r²SCAN gives KNaMg2Bi2 intermetallic [P4mm, #99] a volume of 31.4 Å³ per atom.

MACE-MPA-0 (machine-learned potential) predicts that ClIK2O6 [Pm, #6] has a volume of 20.3 Å³ per atom.